First-principles data

According to ωB97M-V/SMD//B3LYP-D4, the second transition state in the aqueous oxidation of the Ga-P bond of GaCl2(H2O)-PH2 (a cluster model of GaP) by H2O2 (3 further explicit waters, etchant at 1 mol/L, multistep oxidation; at this point: H transfer) has a Ga-P Wiberg bond order (bond to the leaving group) of 0.72, an intrinsic atomic orbital charge on the central Ga of 0.83 e and an intrinsic atomic orbital charge on the leaving P of 0.89 e. At the ωB97M-V/SMD//B3LYP-D4 level, the first-formed intermediate in the aqueous reaction of H₃PO₄ with the GaP model cluster GaCl₂(H₂O)-PH₂ that cleaves the gallium–phosphorus bond (3 further explicit waters, etchant at 1 mol/L, a path on which the metal first binds the new group; at this point: with the bond whole and a new group other than water on the metal) shows a Ga-P Wiberg bond order (bond to the leaving group) of 0.95, an intrinsic atomic orbital charge on the central Ga of 0.77 e and an intrinsic atomic orbital charge on the leaving P of -0.19 e. At the ωB97M-V/SMD//B3LYP-D4 level, the TS3 structure on the Ga–P cleavage pathway of Ga(OH)₂(H₂O)-PH₂ (a molecular model of GaP) reacting with HF in water (no further explicit waters, etchant at 1 mol/L, a path on which the metal first binds the new group; at this point: Ga-P breaks) shows a Ga-P Wiberg bond order (bond to the leaving group) of 0.47, an intrinsic atomic orbital charge on the central Ga of 1.27 e and an intrinsic atomic orbital charge on the leaving P of 0.24 e. At the ωB97M-V/SMD//B3LYP-D4 level, the second transition state of Ga-P bond breaking during aqueous etching of GaP with HBr (modeled by the GaCl₂(H₂O)-PH₂ cluster) (3 further explicit waters, etchant at 1 mol/L, its parts already together, a path on which the metal first binds the new group; at this point: Ga-Br forms) shows a Ga-P Wiberg bond order (bond to the leaving group) of 0.67, an intrinsic atomic orbital charge on the central Ga of 0.76 e, an intrinsic atomic orbital charge on the leaving P of 0.33 e and a Ga-Br Wiberg bond order (forming bond) of 0.48.